According to PET-MAD-S 1.6 (machine-learned potential), a (11-20)-oriented surface of In2GaAsSb2 in P3m1 (4.5 Å thick) has a γ_surf of 0.43 J m⁻².
At the r2SCAN meta-GGA level, a (110)-oriented surface of HfTaB2 in P4/mmm (9.3 Å thick) shows a γ_surf of 2.29 J m⁻².
At the EAM (force field) level, a (110)-oriented surface of CoCuAl in F-43m (7.7 Å thick) shows a γ_surf of 0.51 J m⁻².
According to DFT (PBE), a (001)-oriented surface of CoWP in Pnma (13.5 Å thick) has a γ_surf of 2.43 J m⁻².
According to PBE+D3, the (11-20) surface of CuPt-ordered InAlP2 in R3m (6.1 Å film) (remark: doubtful: it includes the strain energy of another functional's geometry) has a γ_surf of 0.93 J m⁻².
At the DFT (PBEsol) level, the (100) surface of ZrCuSiAs in P4/nmm (7.3 Å film) shows a γ_surf of 1.80 J m⁻².
According to DFT (PBE), a (100)-oriented surface of zinc tin trioxide in C2/m (12.6 Å thick) has a γ_surf of 0.60 J m⁻².
According to MACE-MPA-0 (machine-learned potential), a (110)-oriented surface of ScTaGaAl in Pmm2 (4.7 Å thick) has a γ_surf of 1.36 J m⁻².
According to DFT (PBEsol), a (100)-oriented surface of LaCu2Si2 in I4/mmm (4.1 Å thick) has a γ_surf of 1.59 J m⁻².
At the MACE-MPA-0 (machine-learned potential) level, a (11-20)-oriented surface of Cd2Be2S3Te in P3m1 (7.8 Å thick) shows a γ_surf of -0.06 J m⁻².
According to PET-OMat-S (machine-learned potential), a (001)-oriented surface of RuNiSi2 in P21 (9.1 Å thick) has a γ_surf of 1.81 J m⁻².
According to PET-OMAD-S (machine-learned potential), a (11-20)-oriented surface of ordered In0.5Ga0.5Sb in P3m1 (4.5 Å thick) has a γ_surf of 0.38 J m⁻².
At the PBE+D3 level, a (110)-oriented surface of stishovite (silicon(IV) oxide) (12.0 Å thick) (remark: doubtful: it includes the strain energy of another functional's geometry) shows a γ_surf of 1.61 J m⁻². In the lab, SiO2 (phase not stated) shows a mean surface energy of 0.287 J/m² (surface free energy in vacuo).
According to r2SCAN meta-GGA, a (0001)-oriented surface of rhombohedral elemental bismuth in R-3m (3.9 Å thick) has a γ_surf of 0.15 J m⁻². Experimentally, Bi (phase not stated) has a mean surface energy of 0.521 J/m² (512 K, in vacuum or argon).
According to DFT-LDA, a (10-10)-oriented surface of wurtzite cadmium(II) selenide (7.4 Å thick) has a γ_surf of 0.38 J m⁻².
At the DFT (PBE) level, the (11-20) surface of TiNbN2 in P-6m2 (4.4 Å film) (remark: doubtful: it includes the strain energy of another functional's geometry) shows a γ_surf of 2.79 J m⁻².
According to WC, a (100)-oriented surface of LiFeP in P4/nmm (9.1 Å thick) (remark: doubtful: it includes the strain energy of another functional's geometry) has a γ_surf of 1.83 J m⁻².
According to MACE-MPA-0 (machine-learned potential), a (100)-oriented surface of HfTi2 in C2/m (21.2 Å thick) has a γ_surf of 1.96 J m⁻².
At the PET-MAD-S 1.6 (machine-learned potential) level, a (110)-oriented surface of titanium disulphide in I-42d (5.7 Å thick) shows a γ_surf of 0.01 J m⁻².
According to PET-OMAD-S (machine-learned potential), a (11-20)-oriented surface of ordered Na0.5Li0.5Cl in R-3m (9.4 Å thick) has a γ_surf of 0.33 J m⁻².
At the DFT (PBE) level, a (100)-oriented surface of tetragonal hafnium(IV) oxide (8.9 Å thick) (remark: doubtful: it includes the strain energy of another functional's geometry) shows a γ_surf of 1.40 J m⁻².
According to r2SCAN meta-GGA, a (001)-oriented surface of MgCuAl2 in Cmcm (14.1 Å thick) has a γ_surf of 1.57 J m⁻².
At the DFT (PBE) level, a (010)-oriented surface of BaSrCuO3 in Imm2 (8.0 Å thick) (remark: doubtful: it includes the strain energy of another functional's geometry) shows a γ_surf of 0.76 J m⁻².
According to DFT (PBEsol), a (001)-oriented surface of rock-salt scandium monosulphide in Fm-3m (7.7 Å thick) has a γ_surf of 0.59 J m⁻².
According to DFT (PBEsol), a (100)-oriented surface of ε-Cu3Sn in Pmmn (8.5 Å thick) has a γ_surf of 1.08 J m⁻².
At the PET-OMat-S (machine-learned potential) level, a (010)-oriented surface of Nb2GeS in Imm2 (3.5 Å thick) shows a γ_surf of 1.66 J m⁻².
According to DFT (PBE), a (11-20)-oriented surface of delta-tungsten mononitride in P-6m2 (8.6 Å thick) has a γ_surf of 1.65 J m⁻².
At the DFT (PBEsol) level, a (11-20)-oriented surface of iron palladium in R-3m (6.8 Å thick) (remark: doubtful: it includes the strain energy of another functional's geometry) shows a γ_surf of 2.21 J m⁻².
According to SevenNet-0 (machine-learned potential), a (010)-oriented surface of TiTaSi4 in Amm2 (5.3 Å thick) has a γ_surf of 1.74 J m⁻².
At the MACE-MPA-0 (machine-learned potential) level, a (110)-oriented surface of ordered Hf0.5Zr0.5N in P4/mmm (9.1 Å thick) shows a γ_surf of 1.38 J m⁻².
According to PET-OMAD-S (machine-learned potential), the (11-20) surface of EuGe2-type CaSi2 in P-3m1 (15.5 Å film) has a γ_surf of 0.75 J m⁻².
At the PET-MAD-S 1.6 (machine-learned potential) level, a (010)-oriented surface of ordered Hf0.5Ti0.5O2 in P21/m (5.8 Å thick) shows a γ_surf of 0.51 J m⁻².